Computed values

| Formula | Symmetry | Case | Theory | Remark | Result |
|---|---|---|---|---|---|
| Cu2Al2SeS3 | C2 | antisite Al on the Cu sublattice | DFT-HSE06 | - | transition level above valence band (+2/0) 1.73 eV; transition level below conduction band (+2/0) 1.12 eV; transition level above valence band (0/-2) 2.75 eV; transition level below conduction band (0/-2) 0.10 eV |
| 3C-silicon carbide | - | Mg replacing Si | r²SCAN with HSE06 band edges | further charges may be stable | transition level above valence band (-1/-2) 1.39 eV; transition level below conduction band (-1/-2) 0.84 eV |
| InAsSe3 | Cmc21 | As vacancy, in the growth that favours it most | r²SCAN+rVV10 with HSE06 band edges | further charges may be stable | formation energy with Fermi level at valence band top (charge +1) 0.80 eV; formation energy with Fermi level at valence band top (charge 0) 1.80 eV; formation energy with Fermi level at valence band top (charge -1) 2.03 eV; formation energy with Fermi level at valence band top (charge -3) 2.66 eV |
| La3Si6N11 | P4bm | (100) surface, N termination above Si | DFT-r2SCAN | - | filled surface states above valence top 0.14 eV; empty surface states below conduction bottom 0.83 eV; tensile surface stress averaged over directions -0.3 N/m |
| Ba-Mg-Bi compound BaMg5Bi4 | P-3m1 | La replacing Ba | DFT-HSE06 | - | transition level above valence band (+1/0) 0.59 eV; transition level below conduction band (+1/0) 0.00 eV |
| wurtzite indium antimonide | - | N replacing Sb, under the most favorable growth conditions for the defect | r²SCAN+rVV10 with HSE06 band edges | - | formation energy with Fermi level at valence band top (charge 0) 2.32 eV; formation energy with Fermi level at valence band top (charge -1) 3.05 eV; formation energy with Fermi level at valence band top (charge -2) 4.01 eV |
| cesium lanthanum bromide Cs3LaBr6 | C2/c | (100) surface, 1.5 Cs (out of 2 Cs) termination above 2 Br, from the bulk band edges | DFT-HSE06 | - | ionization potential 5.92 eV |
| alpha'-strontium orthosilicate | - | (001) surface, Sr termination above 2 O, from the bulk band edges | DFT-r2SCAN | - | electron affinity -0.84 eV |
| zinc arsenate (Zn3(AsO4)2) | P21/c | (001) surface, half a layer of Zn termination above O, from the bulk band edges | DFT-HSE06 | - | electron affinity 3.88 eV |
| Nb-Pt-Zn compound NbPt2Zn | P4/mmm | (101) surface, Pt termination above Nb | DFT-r2SCAN | - | work function 4.93 eV |
| lanthanum nickel copper silicide LaNiCuSi2 | P4/nmm | - | DFT-r2SCAN | - | energy of formation -0.70 eV per atom |
| bixbyite In2O3 | Ia-3 | W on In's site next to a vacancy of In | DFT-HSE06 | the host may rearrange around W_In–v_In(+3) | net spin moment (charge +3) 1 μB |
| cobalt vanadium sulfide CoV2S4 | C2/m | (20-1) surface, S termination above VS | DFT-r2SCAN | - | tensile surface stress averaged over directions 1.0 N/m |
| zinc blende boron nitride | - | pair made of Mg replacing B and Si replacing B | PBE0 | - | binding energy (positive if they attract) (Mg_B(0) + Si_B(+1) → Mg_B–Si_B(+1)) 0.32 eV; binding energy (positive if they attract) (Mg_B(-1) + Si_B(+1) → Mg_B–Si_B(0)) 0.78 eV |
| magnesium zinc selenide MgZn3Se4 | P-43m | Al replacing Mg, under the most favorable growth conditions for the defect | r²SCAN with HSE06 band edges | - | formation energy with Fermi level at valence band top (charge +1) -1.83 eV; formation energy with Fermi level at valence band top (charge 0) 0.77 eV |
| Al3NiC3 | R-3m | random alloy | DFT-r2SCAN | - | mean nearest neighbour distances (Al–C) 2.05 Å; mean nearest neighbour distances (Ni–C) 2.04 Å |